Q: What does rev-vdW-DF2 give for the band of the O-H stretch of weakly hydrogen-bonded OH bonded to Si (the lower in wavenumber of 2 such; one mode per cell) at the reacting site after the step La-O-H* + HfCl4 → La-O-HfCl3* + HCl (earlier: LaCp3 binds at O-H and loses Cp as CpH, then H2O replaces the grafted group's Cp with OH, releasing CpH (twice)) on α-cristobalite SiO2(101) with 4.9 single silanols per nm² (1.6 nm² cell) (remark: such values missed their lab check in r2SCAN+rVV10; the product may have lower forms)?
A: The ν̃_harm is 3540 1/cm.